compound  symmetry  functional  shortest Lu nearest-neighbour distance [Å]  longest Lu–X distance (X = first-shell neighbor) [Å]
fergusonite LuNbO4  C2/c  r2SCAN  2.268  2.375